Calculated properties

r²SCAN+rVV10 predicts that Y4PTe2Se (space group P2/m) has an elastic constant C46 of 23.4 GPa.
r²SCAN+rVV10 gives C14H14CdCl2N2O4 (space group P-1) an elastic constant C24 of -6.4 GPa, an elastic constant C25 of -4.4 GPa, an elastic constant C26 of 1.9 GPa, an elastic constant C34 of -24.8 GPa, an elastic constant C35 of -6.6 GPa and an elastic constant C36 of 2.3 GPa.
r²SCAN+U gives Tutton salt Tl2Ni(SeO4)2·6H2O an elastic constant C44 of 8.5 GPa, an elastic constant C55 of 12.8 GPa, an elastic constant C66 of 5.3 GPa, an elastic constant C15 of -6.1 GPa, an elastic constant C25 of -0.1 GPa and an elastic constant C35 of -1.0 GPa.
DFT (r2SCAN) predicts that Ir2NbGa (space group P4/mmm) has an elastic constant C11 of 456 GPa, an elastic constant C12 of 146 GPa, an elastic constant C13 of 196 GPa, an elastic constant C33 of 407 GPa, an elastic constant C44 of 141 GPa and an elastic constant C66 of 99.0 GPa.
DFT (r2SCAN) gives LaPdCd (space group P-62m) an elastic constant C11 of 102 GPa, an elastic constant C12 of 59.0 GPa, an elastic constant C13 of 64.8 GPa, an elastic constant C33 of 102 GPa and an elastic constant C44 of 31.9 GPa.
r²SCAN+rVV10 predicts that C4H4CuN3O3 (space group Pnma) has an elastic constant C44 of 4.0 GPa, an elastic constant C55 of 10.6 GPa and an elastic constant C66 of 10.5 GPa.
DFT (r2SCAN) gives Zr3Ti3Au2 (space group Pmm2) an elastic constant C11 of 250 GPa, an elastic constant C12 of 72.1 GPa, an elastic constant C13 of 69.7 GPa, an elastic constant C22 of 234 GPa, an elastic constant C23 of 81.6 GPa and an elastic constant C33 of 230 GPa.
DFT (r2SCAN) gives Sr4MgZn (space group P4/mmm) an elastic constant C11 of 35.7 GPa, an elastic constant C12 of 6.5 GPa, an elastic constant C13 of 10.9 GPa, an elastic constant C33 of 29.4 GPa, an elastic constant C44 of 12.3 GPa and an elastic constant C66 of 12.7 GPa.